Simulation summary

Li8Po3Te (Pm-3m) was studied in r²SCAN, where its E_f equals -1.05 eV atom⁻¹. Within r²SCAN, Ti2RuCu (Fm-3m) is found to have an E_f of -0.41 eV atom⁻¹. Within GGA-PBEsol, WPt2In (P4/mmm) is found to have an E_f of -0.26 eV atom⁻¹. Within vdW-DF-cx, Ta4TiN5 (P-6m2) (remark: doubtful: it includes the strain energy of another functional's geometry) is found to have an E_f of -1.68 eV atom⁻¹. Within SG4, Rb2KTeH (P4/mmm) is found to have an E_f of -0.60 eV atom⁻¹. Within RPA@r2SCAN, HfAu2 (P6/mmm) is found to have an E_f of -0.40 eV atom⁻¹. In4Ga2Sb3As3 (P3m1) was studied in GGA-PBEsol, where its E_f equals -0.11 eV atom⁻¹. Within GGA-PBEsol, CaSnSeO6 (P312) is found to have an E_f of -1.66 eV atom⁻¹. VNiPt2 (P4/mmm) was studied in PET-OMat-S (machine-learned potential), where its E_f equals -0.40 eV atom⁻¹. TiAg2 (P6/mmm) was studied in r²SCAN, where its E_f equals 0.11 eV atom⁻¹. Within RPA@r2SCAN, LiSr2NSe (P4/mmm) is found to have an E_f of -1.28 eV atom⁻¹. Cr2Ni (Fmmm) was studied in RPA@r2SCAN, where its E_f equals 0.08 eV atom⁻¹.